Q: What does PBE give for the (0 0 1) surface plane of magnesium metasilicate [Pnma] (t<sub>film</sub> = 4.8 Å)?
A: The calculated minimum direct energy gap is 3.380 eV.
Experimentally, bulk MgSiO3 (enstatite, Pbca) has a band gap of 8.8 eV (300 K, normal-incidence specular reflectance).

Task: estimate the r2SCAN result for RuNiSi<sub>4</sub> [P4/mmm].
Answer: DOS near E<sub>F</sub> (about ±0.2 eV) 0.347 states/eV per atom

Task: estimate the PBEsol result for the (1 1 0) surface plane of SnIrO<sub>4</sub> [I4<sub>1</sub>md] (t<sub>film</sub> = 9.3 Å).
Answer: surface energy per unit area 1.6 J/m^2

Q: What does LDA give for the (11-20) surface plane of HgTiN<sub>2</sub> [P3m1] (t<sub>film</sub> = 5.1 Å) (remark: doubtful: it includes the strain energy of another functional's geometry)?
A: The surface energy per unit area is 1.2 J/m^2.

Task: estimate the AM05 result for Cu at the Si position (next to 2 Co and 2 Ni) in CoNi<sub>2</sub>Si<sub>6</sub> [Immm] (1-in-24 replacement) (remark: doubtful: it includes the strain energy of another functional's geometry).
Answer: substitution energy E<sub>sub</sub> 0.9 eV

Task: estimate the MACE-MPA-0+D3(BJ) (machine-learned potential) result for the (10-10) surface plane of AgRhO<sub>2</sub> [P6<sub>3</sub>/mmc] (t<sub>film</sub> = 10.6 Å).
Answer: surface energy per unit area 1.2 J/m^2

Q: What does PBEsol give for the (0001) surface of hcp Cd [P63/mmc] (15.9 Å film)?
A: The surface energy per unit area is 0.4 J/m^2.
In the lab, Cd (phase not stated) shows a mean surface energy of 0.675 J/m² (563 to 573 K).

Q: What does LDA give for the (10-10) surface plane of hexagonal zinc(II) selenide (t<sub>film</sub> = 14.0 Å)?
A: The ionization energy is 5.9 eV.
In the lab, ZnSe (F-43m) shows an ionisation energy of 6.82 eV (vacuum-cleaved surface).